formula & space group & system & method & mean density of states in a window of roughly ±0.2 eV centred on E$_F$ [states/eV per atom] \\
\hline
Ta$_2$TiNb$_3$ & R$\bar{3}$m, No. 166 & at the lattice parameters of Ta$_2$Nb$_3$V & r2SCAN & 1.192 \\